{"compound": "reaction Ni(tmeda)Cl2(g) + 2/7 O2(g) → Ni(s) + 6/7 tmeda(g) + 2/7 HCN(g) + 4/7 CO(g) + 2 HCl(g)", "system": "tmeda: tetramethylethylenediamine", "method": "r²SCAN+rVV10//rev-vdW-DF2", "remark": "this method missed its lab check, putting depositions too far uphill", "electronic energy change of the reaction, ΔE [eV]": 1.85, "Gibbs reaction energy at 200 °C, all gases at 1 bar each [eV]": -0.36, "Gibbs reaction energy at 300 °C, all gases at 1 bar each [eV]": -0.75, "Gibbs reaction energy at 400 °C, all gases at 1 bar each [eV]": -1.14}
{"compound": "reaction 2 Ni(PF3)4(g) + 3 Al(CH3)3(g) → Ni2Al3(s) + 8 PF3(g) + 9/2 C2H6(g)", "method": "r²SCAN+rVV10//rev-vdW-DF2", "remark": "this method missed its lab check, putting depositions too far uphill", "electronic energy change of the reaction, ΔE [eV]": -0.78, "Gibbs reaction energy at 200 °C, all gases at 1 bar each [eV]": -5.34, "Gibbs reaction energy at 300 °C, all gases at 1 bar each [eV]": -6.26, "Gibbs reaction energy at 400 °C, all gases at 1 bar each [eV]": -7.13}
{"compound": "PtF6(g) + 3 H2O(g) = Pt(s) + (3/2) O2(g) + 6 HF(g)", "method": "RPBE//rev-vdW-DF2", "remark": "this method missed its lab check, putting depositions too far uphill", "electronic energy change of the reaction, ΔE [eV]": -1.49, "Gibbs reaction energy at 200 °C, all gases at 1 bar each [eV]": -3.93, "Gibbs reaction energy at 300 °C, all gases at 1 bar each [eV]": -4.40, "Gibbs reaction energy at 400 °C, all gases at 1 bar each [eV]": -4.87}
{"compound": "reaction Co(acac)2(g) + 0.6735 SiH(CH3)3(g) → Co(s) + 0.6735 Si(CH3)3(OC(CH3)(CHC(CH3)(O)))(g) + 0.9388 CHCCHCO(g) + 6/7 CO2(g) + 2.02 CH4(g)", "system": "acac: acetylacetonate", "method": "optB88-vdW//rev-vdW-DF2", "remark": "this method missed its lab check, putting depositions too far uphill", "electronic energy change of the reaction, ΔE [eV]": 1.83, "Gibbs reaction energy at 200 °C, all gases at 1 bar each [eV]": -0.62, "Gibbs reaction energy at 300 °C, all gases at 1 bar each [eV]": -1.09, "Gibbs reaction energy at 400 °C, all gases at 1 bar each [eV]": -1.55}